Computed values

At the PBEsol ΔSCF on r²SCAN+rVV10 geometries level, a surface Hf atom (bonded to 6 O, and to F of the adsorbate; 1.0 Å below the adsorbate-free surface's top heavy atom; one of 2 alike) beside the adsorbed product of the step MoF6 → MoF5* + F* on pristine (-111) facet of m-HfO₂ (coverage 0.76 per nm²) (remark: its lab check passed, but had no case like this; the product may have lower forms; less sure for a transition metal in a compound) shows a Hf 4f7/2 core-level shift with respect to the substrate line of 0.43 eV.